DFT results

1. ordered In0.5Ga0.5P0.75As0.25 [P3m1, no. 156], (11-20) facet, slab thickness = 4.0 Å: DFT (PBEsol) E_vac − E_CBM 3.78 eV
2. cadmium cyanamide (CdCN2) [R-3m, no. 166], (11-20) facet, slab thickness = 5.3 Å: DFT (PBEsol) E_vac − E_CBM 2.85 eV
3. Pb4SSe2Te [R3m], (11-20) surface, 10.8 Å film: HSE03 E_vac − E_CBM 3.76 eV
4. P2WO8, N substituting for P in a sheet, 1 in 6: r2SCAN meta-GGA (remark: doubtful) E_vac − E_CBM 8.13 eV
5. MoSeTe [P6_3mc, no. 186], sheet, 2 monolayers: r2SCAN meta-GGA (remark: doubtful) E_vac − E_CBM 4.96 eV
6. magnesium silver chloride (MgAgCl3) [P-31m, no. 162], (10-10) facet, slab thickness = 11.4 Å: DFT-LDA E_vac − E_CBM 4.36 eV
7. barium indium germanide (Ba3In2Ge4) [C2/m, no. 12], (110) facet, slab thickness = 8.4 Å: r2SCAN+SOC E_vac − E_CBM 2.62 eV
8. rubidium tin trichloride (RbSnCl3) [P2_1/m, no. 11], (001) facet, slab thickness = 7.8 Å: HISS E_vac − E_CBM 1.49 eV